Calculated properties

Calculations on Pt8GeSi7 (Pm) with PBE yield a density ρ of 12.19 g/cm3, an average nearest-neighbor distance of 2.441 Å, an a-axis length of 5.681 Å, a unit cell dimension b of 3.638 Å, a c of 12.06 Å and a ∠(a, c) of the conventional cell of 90.06 degrees.
With PBEsol, we obtain for a (0 0 1)-oriented surface of FeSi-type CrSi (d_slab = 6.8 Å) (remark: doubtful) an E_surf of 2.48 J m⁻².
With r²SCAN, we obtain for Cd substituting for In (site 2 of 2) in In4S5Se (C2) (1 in 16) an a-axis length of 11.55 Å, a unit cell dimension b of 6.642 Å, a c of 7.159 Å, a mean distance between the dopant and its 6 nearest neighbours of 2.701 Å and a per-atom volume change ΔV/V0 of 0.170 %.
With PBE, we obtain for neutral nitrogen in an interstitial position (N_i) in TiCuAl4 (I-4m2, no. 119) (24 atoms per supercell) a density of states within about 0.4 eV of the Fermi energy of 0.457 states/eV per atom.
With LDA, we obtain for a sheet of Bi3SbTe6 (Cm) (3 layers) an electron affinity of 4.72 eV.
In the lab, bulk InSb (sphalerite, F-43m) shows a band gap of 0.18 eV (at Γ). With PBE, we obtain for a (11-20)-oriented surface of wurtzite InSb (d_slab = 11.4 Å) a calculated direct gap Eg,dir of 0.939 eV.
With LDA, we obtain for AgCuF4 (P21/c, no. 14) a V/N of 11.5 A^3/atom.
Calculations on Au3NbSe3S (R3m, no. 160) with PBE yield a calculated energy gap of 0.41 eV.
With r2SCAN+rVV10, we obtain for Se substituting for Te (site 3 of 5) in Bi2Sb4Te9 (P-1) (1 in 18) (remark: doubtful: it includes the strain energy of another functional's geometry) a substitutional energy of -0.18 eV.
Calculations on a (1 0 1)-oriented surface of Ni2TlS2 (I4/mmm, no. 139) (d_slab = 3.6 Å) with PBEsol yield an E_surf of 0.46 J m⁻².
Calculations on a (1 0 0)-oriented surface of Co2Sb (P4/nmm, no. 129) (d_slab = 7.4 Å) with PBEsol yield an E_surf of 1.54 J m⁻².
With PET-OMAD-S+D3(BJ) (machine-learned potential), we obtain for W2MoS5Te (Cm, no. 8) a min. optical phonon freq. at Γ (imag. as negative) of 102.0 cm^-1.
With PBEsol, we obtain for a (1 0 0)-oriented surface of orthorhombic ZnSiN2 (d_slab = 7.9 Å) an E_surf of 2.04 J m⁻².
With PBEsol, we obtain for the (010) surface of Ge2BiSbTe5 (Cm) (9.1 Å film) an E_surf of 0.27 J m⁻².
In the lab, SiO2 (amorphous) shows an ionisation energy of 9.4 eV. Calculations on the (0001) surface of alpha-quartz SiO2 (P3221) (7.3 Å film) with r²SCAN yield an E_vac − E_VBM of 8.77 eV.
With PBEsol, we obtain for a (110) film of PdAu (about 10 Å thick ({100} on the underlying cubic axes), with Cu for the outermost Au) an average nearest-neighbor distance of 2.669 Å, a distance between the outermost atomic planes of 7.752 Å and a substituent–host NN distance in the slab of 2.601 Å.
Calculations on ScHfCN (R3m, no. 160) with PBEsol (remark: doubtful: the average over energy may be far from the value at the Fermi level itself, and can even change the other way) yield a density of states within about 0.4 eV of the Fermi energy of 0.118 states/eV per atom.
With r²SCAN, we obtain for a (1 0 0)-oriented surface of MgAlB4 (Immm, no. 71) (d_slab = 7.6 Å) an average nearest-neighbor distance of 1.916 Å, a separation of the film's two opposite outermost atomic planes of 6.589 Å and a shortest nearest-neighbor distance of 1.605 Å.
Calculations on a (10-10)-oriented surface of hexagonal close-packed Sr (d_slab = 14.5 Å) with optB86b-vdW yield a density of states within about 0.2 eV of the Fermi energy of 1.390 states/eV per atom.
Calculations on Na3LiScNbN4 (Pm) with PBEsol yield a density ρ of 2.916 g/cm3, an average nearest-neighbor distance of 2.169 Å, an a-axis length of 5.541 Å, a unit cell dimension b of 3.197 Å, a c of 8.675 Å and a ∠(a, c) of the conventional cell of 91.38 degrees.
Calculations on a boron-for-carbon substitution (BC) in Hf2InC MAX phase (P63/mmc, no. 194) (dopant: B, 25%) with LDA yield a density of states within about 0.4 eV of the Fermi energy of 0.357 states/eV per atom.
In experiments on SrF2 (Fm-3m), the ionisation energy is 10.96 eV (printed as work function, Fermi energy plus half the gap). With PW91, we obtain for a (1 1 1)-oriented surface of cubic SrF2 (Fm-3m, no. 225) (d_slab = 16.6 Å) an E_vac − E_VBM of 7.27 eV.
With PBE, we obtain for a (0 0 1)-oriented surface of NaIn (Fd-3m, no. 227) (d_slab = 5.6 Å) an average nearest-neighbor distance of 3.255 Å, a separation of the film's two opposite outermost atomic planes of 4.398 Å and a shortest nearest-neighbor distance of 3.166 Å.
Calculations on the (110) surface of HfZrO4 (I41/a) (7.1 Å film) with vdW-DF-C09 yield an E_vac − E_VBM of 5.86 eV.
Calculations on the (11-20) surface of NiAs-type CrTe (P63/mmc) (4.1 Å film) with PBE yield a work function Φ of 4.26 eV.
Calculations on Zn2GaAl3O8 (R-3m, no. 166) with PBE yield an electron effective mass of 0.32 m₀.
With SevenNet-0 (machine-learned potential), we obtain for the (010) surface of HfTiSi2 (P21/m) (5.6 Å film) an E_surf of 1.86 J m⁻².
Calculations on a film with its surfaces parallel to the (110) planes of MgO (ca. 10 Å thick, outermost magnesium exchanged for nickel) with PBE yield a work function Φ of 5.52 eV.
With PBEsol, we obtain for a (1 1 0)-oriented surface of RuNiAl2 (P4/mmm, no. 123) (d_slab = 6.3 Å) an E_surf of 2.18 J m⁻².
Calculations on a (1 0 0)-oriented surface of PdAg3 (I4/mmm, no. 139) (d_slab = 4.1 Å) with PET-OMAD-S (machine-learned potential) yield an E_surf of 1.30 J m⁻².
As measured, MoSi2 (I4/mmm) has a work function of 4.73 eV. With PBE, we obtain for a (0001)-oriented surface of C40 MoSi2 (d_slab = 8.8 Å) a work function Φ of 4.18 eV.
With LDA, we obtain for a neutral antimony antisite on the tellurium site (SbTe) (site 1 of 4) in SnGeSb4Te8 (C2/m, no. 12) (42-atom cell, chemical potentials of the pure elements) (remark: doubtful: it includes the strain energy of another functional's geometry) a ΔEf of 0.58 eV.